{"formula": "Ga4Pd3CoSr2", "sg": "P-4m2, #115", "xc": "PBEsol", "remark": "doubtful: it relaxed to a cell whose proportions differ from the given one's by over 8%", "theoretical energy gap [eV]": 0.0}